DFT results

We ran HSE06-D3(BJ)//r²SCAN+rVV10 on the reaction O-H* + AlH3(NEtMe2) → O-AlH2(NEtMe2)* + H2 (first ligand exchange) on α-cristobalite SiO$_2$(101) surface with 4.9 single silanol groups/nm² (slab area 1.63 nm² per cell) and found that its lowest unoccupied orbital energy of the slab on the vacuum scale after the step, once any gaseous product has left is -0.68 eV.